First-principles data

L12 Pt3Sn (space group No. 221), -1% equibiaxial strain in (001) by r2SCAN => in-plane ρλ product 29.46 10⁻¹⁶ Ω m², ρλ along the c-axis 38.00 10⁻¹⁶ Ω m², E_strain 2.547 meV per atom, average in-plane normal stress (+ tensile, − compressive) -2.600 GPa
Si3C (space group No. 115) by revTPSS => DOS within ~0.4 eV of EF 0.159 states/eV per atom